{"formula": "Sc(C2H3O3N2)(OH)F", "sg": "No. 2", "xc": "hybrid DFT (HSE06)", "net magnetic moment μ [μB per atom]": 0.00}
{"formula": "RbScTi2O6", "sg": "P21/m", "xc": "PBE0", "net magnetic moment μ [μB per atom]": 0.00}
{"formula": "Si13F42", "sg": "No. 6", "xc": "hybrid DFT (HSE06)", "net magnetic moment μ [μB per atom]": 0.00}
{"formula": "CsBaBi", "sg": "P4/nmm", "xc": "DFT (r2SCAN)", "net magnetic moment μ [μB per atom]": 0.00}
{"formula": "MgSb2S4", "sg": "No. 62", "xc": "r2SCAN+rVV10", "net magnetic moment μ [μB per atom]": 0.00}
{"formula": "YRuGeH", "sg": "No. 129", "xc": "DFT (r2SCAN)", "net magnetic moment μ [μB per atom]": 0.00}
{"formula": "zirconium vanadium oxide Zr3V3O", "sg": "No. 227", "xc": "DFT (r2SCAN)", "net magnetic moment μ [μB per atom]": 0.14}
{"formula": "Hf2BeGeTe", "sg": "P-6m2", "xc": "r2SCAN+rVV10", "net magnetic moment μ [μB per atom]": 0.00}
{"formula": "CsNaCaI3Br", "sg": "No. 26", "xc": "DFT (r2SCAN)", "net magnetic moment μ [μB per atom]": 0.00}
{"formula": "silver zinc tin sulfide Ag2ZnSnS4", "sg": "No. 121", "xc": "DFT (r2SCAN)", "net magnetic moment μ [μB per atom]": 0.00}
{"formula": "potassium zinc tin phosphide K2Zn3SnP4", "sg": "No. 8", "xc": "hybrid DFT (HSE06)", "net magnetic moment μ [μB per atom]": 0.00}
{"formula": "actinium lead selenide Ac2PbSe", "sg": "No. 141", "xc": "r2SCAN+rVV10", "net magnetic moment μ [μB per atom]": 0.00}
{"formula": "AcCdGa3", "sg": "I-4m2", "xc": "DFT (r2SCAN)", "net magnetic moment μ [μB per atom]": 0.00}
{"formula": "KHf2Zr4As3Te6", "sg": "No. 8", "xc": "DFT (r2SCAN)", "net magnetic moment μ [μB per atom]": 0.00}
{"formula": "yttrium titanium nitride Y2TiN3", "sg": "No. 194", "xc": "DFT (r2SCAN)", "net magnetic moment μ [μB per atom]": 0.00}
{"formula": "In4AlN5", "sg": "Cmc21", "xc": "r2SCAN+rVV10", "net magnetic moment μ [μB per atom]": 0.00}